Q: What does DFT-r2SCAN give for Hf4C2BiS in P-6m2?
A: The elastic stiffness constant C11 is 253 GPa, the elastic stiffness constant C12 is 97.4 GPa, the elastic stiffness constant C13 is 105 GPa, the elastic stiffness constant C33 is 262 GPa and the elastic stiffness constant C44 is 100 GPa.